Computed values

We ran ωB97M(2)//PBE0-D3(BJ) on the gas-phase reaction Co(acac)2 → Co(acac)(CH3) + CH3C(O)CHCO (acac: acetylacetonate) (remark: the same calculation in ωB97M-V missed its lab check on main-group barriers; the saddle lies below the separated products; a bond opens before this saddle, over an unknown barrier) and found that its ΔH‡(298 K), single step is 246.8 kJ/mol.
When the gas-phase protolysis MoOCl4 + (CH3)2NNH2 → MoO(CH3N(CH3)NH)Cl3 + HCl is calculated with PBE0-D3(BJ)//ωB97X-D3(BJ) (remark: the same calculation in ωB97M-V missed its lab check on activation energies), the enthalpic barrier at 298 K from infinitely separated reactants along the singlet reaction path is -51.1 kJ/mol.
We ran ωB97M-V//PBE0-D3(BJ) on the gas-phase reaction SiMe(NMe2)3 + NH3 → Si(NH2)(NMe2)3 + CH4 (remark: not checked against measurements; the barrier from the reactants' complex may be much higher) and found that its single-step enthalpy barrier at 298 K from separated reactants is 227.0 kJ/mol, its G_TS − ΣG(separated reactants) at 298 K and 1 bar, one step is 276 kJ/mol, its G_TS − ΣG(separated reactants) at 500 K and 1 bar, one step is 309 kJ/mol and its G_TS − ΣG(separated reactants) at 700 K and 1 bar, one step is 340 kJ/mol.
We ran r2SCAN-D4//PBE0-D3(BJ) on the gas-phase reaction HfEt4 → HfHEt3 + C2H4 (remark: not checked against measurements; the saddle lies below the separated products) and found that its one-step activation enthalpy at 298 K is 109.4 kJ/mol.
When the gas-phase silylation Ta(N(CH3)2)5 + SiH4 → Ta(N(CH3)2)4(SiH3) + HN(CH3)2 is calculated with r2SCAN-D4//ωB97X-D3(BJ) (remark: not checked against measurements), the enthalpic barrier at 298 K from infinitely separated reactants along the singlet reaction path is 107.6 kJ/mol.
When the gas-phase abstraction Pt(acac)2 + H → Pt(CH3C(O)CHC(CH2)O)(acac) + H2 (acac: acetylacetonate) is calculated with r2SCAN-D4//ωB97X-D3(BJ) (remark: the same calculation in ωB97M-V missed its lab check on activation energies), the H(TS) − H(separated reactants) at 298 K on the doublet (S = 1/2) surface is -3.6 kJ/mol.
We ran r2SCAN-D4//PBE0-D3(BJ) on the gas-phase reaction TiH(OtBu)3 → Ti(OtBu)2 + tBuOH (remark: not checked against measurements; the saddle lies below the separated products; the program warned about an electronic state; the products need a change of spin) and found that its one-step activation enthalpy at 298 K is 248.3 kJ/mol.
When the gas-phase oxidative addition PtCl2(CO)2 + H2O → PtH(OH)Cl2(CO)2 is calculated with PW6B95-D3(BJ)//ωB97X-D3(BJ) (remark: the same calculation in ωB97M-V missed its lab check on activation energies), the enthalpic barrier at 298 K from infinitely separated reactants along the singlet reaction path is 271.2 kJ/mol.
When the gas-phase reaction LaCp3 + NH3 → LaCp2(NH2) + CpH is calculated with CCSD(T)//PBE0-D3(BJ) (remark: not checked against measurements; the saddle lies below the separated products; the barrier from the reactants' complex may be much higher), the single-step enthalpy barrier at 298 K from separated reactants is 90.5 kJ/mol.
We ran ωB97M-V//PBE0-D3(BJ) on the gas-phase reaction Co(MeCp)(C2H4)2 + H2 → CoH(C2H4)2 + MeCpH (remark: not checked against measurements; spin-contaminated; the products need a change of spin; a lower saddle may have been missed; oxidative addition wasn't searched) and found that its single-step enthalpy barrier at 298 K from separated reactants is 219.2 kJ/mol, its G_TS − ΣG(separated reactants) at 298 K and 1 bar, one step is 246 kJ/mol, its G_TS − ΣG(separated reactants) at 500 K and 1 bar, one step is 266 kJ/mol and its G_TS − ΣG(separated reactants) at 700 K and 1 bar, one step is 287 kJ/mol.
When the gas-phase reaction SbH2(vinyl) → SbH3 + C2H2 is calculated with PBE0-D3(BJ) (remark: not checked against measurements), the one-step activation enthalpy at 298 K is 299.8 kJ/mol and the entropy of activation at 298 K and 1 bar (one step) is 11 J/(mol K).
When the gas-phase reaction BiF3 + NH3 → BiF2(NH2) + HF is calculated with r2SCAN-D4//PBE0-D3(BJ) (remark: not checked against measurements; the saddle lies below the separated products; the barrier from the reactants' complex may be much higher), the single-step enthalpy barrier at 298 K from separated reactants is 1.5 kJ/mol.
We ran ωB97M-V//PBE0-D3(BJ) on the gas-phase reaction SiBr4 + H2S → SiBr3(SH) + HBr (remark: not checked against measurements; the barrier from the reactants' complex may be much higher) and found that its single-step enthalpy barrier at 298 K from separated reactants is 149.2 kJ/mol, its G_TS − ΣG(separated reactants) at 298 K and 1 bar, one step is 190 kJ/mol, its G_TS − ΣG(separated reactants) at 500 K and 1 bar, one step is 218 kJ/mol and its G_TS − ΣG(separated reactants) at 700 K and 1 bar, one step is 246 kJ/mol.
When the gas-phase reaction Al(N(CH3)2)2Cl → AlH(N(CH3)2)Cl + CH3NCH2 is calculated with PBE0-D3(BJ) (remark: the same calculation in ωB97M-V missed its lab check on main-group barriers; the saddle lies below the separated products), the ΔH‡(298 K), single step is 168.8 kJ/mol and the activation entropy at 298 K and 1 bar (one step) is 7 J/(mol K).
We ran CCSD(T)//PBE0-D3(BJ) on the gas-phase reaction Ga(NEtMe)3 + HF → GaF(NEtMe)2 + HNEtMe (remark: not checked against measurements; the reactants first form a complex; the barrier from the reactants' complex may be much higher) and found that its single-step enthalpy barrier at 298 K from separated reactants is -42.3 kJ/mol.
We ran ωB97M(2)//PBE0-D3(BJ) on the gas-phase reaction AlH(CH3)Cl → AlCl + CH4 (remark: the same calculation in ωB97M-V missed its lab check on main-group barriers; the program warned about an electronic state) and found that its ΔH‡(298 K), single step is 345.9 kJ/mol.
When the gas-phase reaction Co(EtCp)2 → Co(EtCp)(CH3) + cyclo[C(CH2)CHCHCHCH] is calculated with ωB97M(2)//PBE0-D3(BJ) (remark: the same calculation in ωB97M-V missed its lab check on main-group barriers; the saddle lies below the separated products; a ground state's spin is unsure; a bond opens before this saddle, over an unknown barrier; the products need a change of spin), the ΔH‡(298 K), single step is 278.9 kJ/mol.
We ran PBE0-D3(BJ) on the gas-phase reaction Ti(iBu)Cl3 → TiHCl3 + Me2C=CH2 (remark: not checked against measurements; the saddle lies below the separated products) and found that its one-step activation enthalpy at 298 K is 113.0 kJ/mol and its entropy of activation at 298 K and 1 bar (one step) is -10 J/(mol K).
When the gas-phase reaction NH3 + SiCl(OSiH3)3 → HCl + Si(NH2)(OSiH3)3 (second reactant: a molecular model of a chloride; surface modeled: silica) is calculated with r2SCAN-D4//ωB97X-D3(BJ) (remark: not checked against measurements; the saddle lies below the separated products), the enthalpic barrier at 298 K from infinitely separated reactants along the singlet reaction path is 31.3 kJ/mol.
We ran PBE0-D3(BJ) on the gas-phase reaction Mo(NMe2)4 → MoH(NMe2)3 + MeN=CH2 (remark: not checked against measurements; the saddle lies below the separated products; the products need a change of spin) and found that its one-step activation enthalpy at 298 K is 120.5 kJ/mol and its entropy of activation at 298 K and 1 bar (one step) is 6 J/(mol K).
When the addition reaction RuO4 + HCHO → RuO2(HCOO)(OH) in the gas phase is calculated with PBE0-D3(BJ)//ωB97X-D3(BJ) (remark: not checked against measurements; spin-contaminated; part of the path wasn't followed, so the barrier may be higher), the enthalpic barrier at 298 K from infinitely separated reactants along the singlet reaction path is 27.3 kJ/mol.
We ran r2SCAN-D4//ωB97X-D3(BJ) on the gas-phase abstraction reaction of H atoms with Al(CH3)2Cl to give Al(CH3)2 and HCl (remark: the same calculation in ωB97M-V missed its lab check on activation energies; the saddle lies below the separated products) and found that its H(TS) − H(separated reactants) at 298 K on the doublet (S = 1/2) surface is 53.0 kJ/mol.
When the gas-phase reaction HfCpCl3 + C6H5OH → Hf(OC6H5)Cl3 + CpH (second reactant: a molecular model of a phenolic hydroxyl; surface modeled: an oxidised carbon mask, or a resist) is calculated with PBE0-D3(BJ)//ωB97X-D3(BJ) (remark: not checked against measurements), the enthalpic barrier at 298 K from infinitely separated reactants along the singlet reaction path is 71.3 kJ/mol.
When the gas-phase oxidative addition Rh(CH2CHCH2)(CO)2 + HCl → RhH(CH2CHCH2)Cl(CO)2 is calculated with CCSD(T)//ωB97X-D3(BJ) (remark: the same calculation in ωB97M-V missed its lab check on activation energies; its basis overbinds saddles with such heavy atoms, so the barrier is probably too low), the enthalpic barrier at 298 K from infinitely separated reactants along the singlet reaction path is 52.1 kJ/mol.
We ran PBE0-D3(BJ)//ωB97M-V on the gas-phase reaction PH2Cl → PH + HCl (remark: not checked against measurements; the products need a change of spin) and found that its one-step activation enthalpy at 298 K is 286.8 kJ/mol.
We ran ωB97M(2)//PBE0-D3(BJ) on the gas-phase reaction RhHBr2 → RhBr + HBr (remark: not checked against measurements; the saddle lies below the separated products; the functionals disagree widely; a ground state's spin is unsure; the program warned about an electronic state; the products need a change of spin) and found that its one-step activation enthalpy at 298 K is 110.2 kJ/mol.
When the gas-phase reaction MoOCl4 + Si(NH2)(OSiH3)3 → Mo(OSi(OSiH3)3)(NH2)Cl4 (second reactant: a molecular model of an amino group on oxide; surface modeled: silicon oxynitride) is calculated with PBE0-D3(BJ)//ωB97X-D3(BJ) (ωB97X-V for some structures) (remark: not checked against measurements), the enthalpic barrier at 298 K from infinitely separated reactants along the singlet reaction path is 70.9 kJ/mol.
When the gas-phase ligand exchange SiF4 + Zn(C2H5)2 → SiF3CH2CH3 + Zn(C2H5)F is calculated with ωB97M-V//ωB97X-D3(BJ) (remark: not checked against measurements), the enthalpic barrier at 298 K from infinitely separated reactants along the singlet reaction path is 73.9 kJ/mol.
When the gas-phase reaction SbH2(OEt) → SbH2(OH) + C2H4 is calculated with ωB97M(2)//PBE0-D3(BJ) (remark: not checked against measurements), the one-step activation enthalpy at 298 K is 260.9 kJ/mol.
We ran r2SCAN-D4//PBE0-D3(BJ) on the gas-phase reaction Ga(NHtBu)3 → Ga(NH2)(NHtBu)2 + Me2C=CH2 (remark: not checked against measurements) and found that its one-step activation enthalpy at 298 K is 258.9 kJ/mol.
We ran PW6B95-D3(BJ)//ωB97X-D3(BJ) on the gas-phase reaction HF + cyclo[OSiH2OSiH2OSiH2] → HOSiH2OSiH2OSiH2F (second reactant: a molecular model of a siloxane ring of three Si; surface modeled: silica) (remark: not checked against measurements) and found that its enthalpic barrier at 298 K from infinitely separated reactants along the singlet reaction path is 62.5 kJ/mol.
When the gas-phase reaction Zn(NiPr2)2 → ZnH(NiPr2) + iPrN=CMe2 is calculated with CCSD(T)//PBE0-D3(BJ) (remark: not checked against measurements), the one-step activation enthalpy at 298 K is 166.9 kJ/mol.